ZrSiO4 (zirconium(IV) silicate) [No. 3] | GGA-PBEsol | conduction-band effective mass: 0.62 m₀
HfSSe [No. 12], isolated sheet, 3 layers | LDA (remark: doubtful: the gap is so narrow that the bands may be inverted) | conduction-band effective mass: 0.30 m₀
ZnSnP2 (zinc tin diphosphide) [No. 43] | GGA-PBEsol | conduction-band effective mass: 0.07 m₀
GaIn3Se8Tl4 [No. 111] | r²SCAN | conduction-band effective mass: 0.41 m₀
Mg3N8Si4Zn [No. 166] | GGA-PBEsol | conduction-band effective mass: 0.36 m₀
AlInN2 [No. 156] | GGA-PBE | conduction-band effective mass: 0.14 m₀
Bi2Sb4Se6Te3 [C2/m], sheet, 1 layer | PBE+D3(BJ) | conduction-band effective mass: 0.10 m₀
HfO8SiSnTi [No. 119] | PBE+U+D3(BJ)-ATM | conduction-band effective mass: 0.89 m₀
W2SSe2Te [Cm] | GLLB-SC | conduction-band effective mass: 0.54 m₀
Bi4GeSnTe8 [No. 12] | rev-vdW-DF2 | conduction-band effective mass: 0.12 m₀
Pb3GeSSeTe2 [Pmm2] | rev-vdW-DF2 | conduction-band effective mass: 0.14 m₀
AsBiK2S6Sn [No. 143] | GGA-PBEsol (remark: doubtful) | conduction-band effective mass: 0.68 m₀
HgIn4S8Zn [No. 216] | PBE+D3(BJ) | conduction-band effective mass: 0.09 m₀
InGaS2 [R3m], sheet, 4 layers | LDA | conduction-band effective mass: 0.19 m₀
PtS4Sn [No. 12] | GGA-PBEsol | conduction-band effective mass: 0.91 m₀
Ga6Se5Te [No. 8] | GLLB-SC | conduction-band effective mass: 0.15 m₀
HfPtS2Se2 [No. 6], isolated sheet, 1 layer | PBE+D3(BJ) | conduction-band effective mass: 0.42 m₀
NaLiNb2Br12 [Pc] | GGA-PBE (remark: doubtful) | conduction-band effective mass: 1.97 m₀
Hf2S6Sn [No. 12] | LDA | conduction-band effective mass: 0.59 m₀
S4Se2W3 [No. 8] | GLLB-SC | conduction-band effective mass: 0.54 m₀
K4Ag2SbBi [Amm2] | LDA | conduction-band effective mass: 0.19 m₀
NbO4P [No. 33] | GGA-PBEsol | conduction-band effective mass: 0.87 m₀
MgIn2Se4 (magnesium indium selenide) [No. 166] | PBEsol+D3 (remark: doubtful: the gap is so narrow that the bands may be inverted) | conduction-band effective mass: 0.08 m₀
In2TeSe [R3m] | r²SCAN | conduction-band effective mass: 0.07 m₀
Ca3MgTe8 [No. 148] | GGA-PBEsol (remark: doubtful) | conduction-band effective mass: 0.59 m₀
GeO8Si2Sn [No. 10] | r²SCAN | conduction-band effective mass: 0.33 m₀
AlInGaPSb2 [C2221] | LDA (remark: doubtful: the gap is so narrow that the bands may be inverted) | conduction-band effective mass: 0.04 m₀
Ba6GeO10Si [No. 121] | GGA-PBE | conduction-band effective mass: 0.54 m₀
AlN4Sc3 [No. 215] | LDA | conduction-band effective mass: 0.47 m₀
Ga2TeSe [Cm], sheet, 1 layer | PBE+D3(BJ) | conduction-band effective mass: 0.27 m₀
InB2AlP4 [Amm2] | GGA-PBEsol | conduction-band effective mass: 0.51 m₀
AlLa3O6 [No. 36] | RPBE (remark: doubtful) | conduction-band effective mass: 1.93 m₀